Q: What does r²SCAN+U give for tetragonal MnMo<sub>2</sub>Cl<sub>6</sub> (P4<sub>2</sub>/mmc, no. 131)?
A: The lead of parallel spins over the best other order is -56.4 meV per magnetic atom.